Simulation summary

indium aluminum antimonide InAl2Sb3 (space group P1, no. 1), Zn_Al center (site 4 of 4), 1/8 substitution by r2SCAN → ΔE_sub 0.7 eV